Calculated properties

MgO by PBE+D3 => elastic constant C44 144.3 GPa [measured: C44 148 GPa (single crystal, 298 K, adiabatic)]
InAlO₃ (Cc), -1.5% uniaxial strain along [010] by HSE06@PBE => calculated band gap 3.83 eV
Mg₂H₂SiO₅ (Imm2) by PBE+D3(BJ) => calculated band gap 4.48 eV
TiTaNbN₃ (P3m1) by PBEsol => volume 10.1 Å³/atom
GeZrN₂ (P6̄m2) by PBEsol (remark: without LO-TO splitting) => highest zone-center phonon 552 cm-1
Ti₃VO₈ (C222), -3% uniaxial strain along [100], other dimensions held by PBE => magnetic moment 0.08 μB/atom
PbGeBr₆ (P312) by revPBE (remark: doubtful) => electron effective mass 1.25 m_e
BaMnSb₂ (I4/mmm), +2.4% biaxial strain in the (100) plane by PBEsol => lattice constant c 24.57 Å, density 6.105 g/cm³, mean distance to the nearest neighbour 3.005 Å, shortest distance from Mn to its first shell of neighbours 2.689 Å, longest distance from Mn to its first shell of neighbours 2.712 Å, strain normal to the (100) plane -1.706 % [measured: unstrained BaMnSb2 (D023, I4/mmm): a = 4.53, c = 24.34 Å]